Computed values

DFT-LDA run on L12 LaSn3 (space group Pm-3m), (111) surface, 13.7 Å film (remark: doubtful) finished: mean density of states in a window of roughly ±0.2 eV centred on EF = 0.555 states/eV per atom
DFT (PBEsol) run on Co2NiSi6 (100) (space group I4/mmm), 7.5 Å slab (remark: doubtful: the cell's symmetry or starting geometry may have kept it from a lower structure) finished: mean density of states in a window of roughly ±0.2 eV centred on EF = 0.526 states/eV per atom
DFT-LDA run on CuLiNbZr (010) (space group Pmm2), 19.5 Å slab finished: mean density of states in a window of roughly ±0.2 eV centred on EF = 0.903 states/eV per atom
DFT (PBE) run on C2ScV (11-20) (space group R-3m), 7.7 Å slab finished: mean density of states in a window of roughly ±0.2 eV centred on EF = 0.409 states/eV per atom
DFT (PBE) run on ReW, (010)-cut slab, ~9 Å thick ({110} of the parent cubic lattice), outermost Re replaced by Mo finished: mean density of states in a window of roughly ±0.2 eV centred on EF = 1.005 states/eV per atom
DFT-LDA run on GePbSnTe4 (space group R3m) finished: mean density of states in a window of roughly ±0.2 eV centred on EF = 0.569 states/eV per atom
r2SCAN meta-GGA run on C2NbZr (11-20) (space group R-3m), 8.0 Å slab finished: mean density of states in a window of roughly ±0.2 eV centred on EF = 0.268 states/eV per atom
DFT-LDA run on NbP (space group P-6m2), (11-20) surface, 8.3 Å film finished: mean density of states in a window of roughly ±0.2 eV centred on EF = 0.559 states/eV per atom
AM05 run on LiBi (space group P4/mmm) finished: mean density of states in a window of roughly ±0.2 eV centred on EF = 0.328 states/eV per atom, Fermi-surface average of vF = 13.66 10⁵ m/s
DFT (PBEsol) run on B11 CuTi (100), 6.2 Å slab finished: mean density of states in a window of roughly ±0.2 eV centred on EF = 1.107 states/eV per atom
DFT (PBE) run on Mn3Sn, (0001)-cut slab, approximately 8 Å thick, with Ti on the outermost Mn sites finished: mean density of states in a window of roughly ±0.2 eV centred on EF = 0.885 states/eV per atom, spin polarization around the Fermi energy = -9.84 %, maximum local spin moment = 1.823 μB
vdW-DF-C09 run on AgAuCoGa (110) (space group P4mm), 6.1 Å slab finished: mean density of states in a window of roughly ±0.2 eV centred on EF = 0.709 states/eV per atom
DFT (PBE) run on AgCaGeY (100) (space group C2/m), 11.0 Å slab finished: mean density of states in a window of roughly ±0.2 eV centred on EF = 0.632 states/eV per atom
DFT (PBE) run on full-Heusler Co2FeIn (110), 8.3 Å slab finished: mean density of states in a window of roughly ±0.2 eV centred on EF = 0.880 states/eV per atom, spin polarization around the Fermi energy = -39.42 %, maximum local spin moment = 2.704 μB
DFT (PBE) run on As2CaCo2 (100) (space group I4/mmm), 6.0 Å slab finished: mean density of states in a window of roughly ±0.2 eV centred on EF = 0.820 states/eV per atom, maximum local spin moment = 0.000 μB
DFT (PBE) run on CNNbZr (space group R3m) finished: mean density of states in a window of roughly ±0.2 eV centred on EF = 0.327 states/eV per atom, Fermi-surface average of vF = 6.767 10⁵ m/s
PW91 run on rock-salt HfN (space group Fm-3m), (001) surface, 6.8 Å film finished: mean density of states in a window of roughly ±0.2 eV centred on EF = 0.341 states/eV per atom
LDA (VWN) run on Al2GeI2Pb (space group P3m1) finished: mean density of states in a window of roughly ±0.2 eV centred on EF = 0.296 states/eV per atom
DFT-LDA run on Hf3SSe3Te2 (space group Cm), 2D form, 2-layer finished: mean density of states in a window of roughly ±0.2 eV centred on EF = 0.166 states/eV per atom
DFT (PBEsol) run on cobalt monoaluminide (CoAl) (space group R-3m), (10-10) surface plane, 5.5 Å slab finished: mean density of states in a window of roughly ±0.2 eV centred on EF = 0.907 states/eV per atom, spin polarization around the Fermi energy = -33.03 %, maximum local spin moment = 1.380 μB
DFT (PBE) run on alpha-elemental bismuth (0001), 7.8 Å slab (remark: doubtful) finished: mean density of states in a window of roughly ±0.2 eV centred on EF = 0.125 states/eV per atom
WC run on In3Ni2 (0001) (space group P-3m1), 5.3 Å slab finished: mean density of states in a window of roughly ±0.2 eV centred on EF = 0.621 states/eV per atom
DFT (PBEsol) run on TiNbC2 (space group R-3m), (10-10) surface, 5.4 Å film finished: mean density of states in a window of roughly ±0.2 eV centred on EF = 0.620 states/eV per atom
DFT (PBE) run on GePt2Si (space group Pmc2_1) finished: mean density of states in a window of roughly ±0.2 eV centred on EF = 0.245 states/eV per atom